Ni, Hf_Ni center; RPBE (remark: this method missed its lab check); diagonal component of the isotropic elastic dipole tensor, P_11 = P_22 = P_33 (positive for lattice expansion) 10.5 eV